Computed values

We ran PBE0-D3(BJ) on r²SCAN+rVV10 geometries on the reaction Si-O + HF → Si-F + H-O of one molecule with one Si-O bond in borosilicate glass with an atomic ratio B:Si = 4:15 (modeled as Si30B8O72) (for one representative 1.63 Å Si–O bond, attacked Si coordinated by 4 O, leaving O by 2 Si, Si–O–Si angle 126°) (remark: the same calculation in r2SCAN+rVV10 missed its lab check on reaction energies; the glass is a bond-switching model) and found that its reaction energy ΔE referenced to the isolated molecule and the bare glass, negative if favorable is 0.43 eV.
When an O atom (bonded to 2 In and 2 Zn; 3.86 Å from the defect) at interstitial H (charge -1; as a hydroxyl; nearest metals Ga at 2.5 Å, In at 2.7 Å, Zn at 3.0 Å, In at 3.4 Å and In at 3.5 Å) in a-InGaZnO4 obtained at a quenching rate of 270 K ps⁻¹ is calculated with DFT-r2SCAN (remark: such values missed their lab check; a learned potential made the glass; it may ionize in a larger cell; metals trap two of the electrons, and in HSE06 such forms are almost never as stable as charge +1), the C_Q(¹⁷O) is -1.11 MHz and the EFG asymmetry parameter η is 0.67.
We ran scalar-relativistic Hartree-Fock on an isolated pair of neutral P and Sb atoms (lowest electronic state found, spin-unrestricted) (remark: the basis may hold a barely bound electron too tightly; unlike r2SCAN's) and found that its net number of unpaired electrons at 0.4 Å is 4.
When monoclinic (P21/c) ZrO2 with Al on 3.12% of the cation sites, Sc on 3.12% of the cation sites and compensating vacancies on 1.56% of the O sites (stress-free, one quasi-random Zr30AlScO63 cell) is calculated with DFT-PBEsol (remark: not checked against measurements), the ΔE relative to the polar Pca2_1 phase is -50.9 meV per formula unit.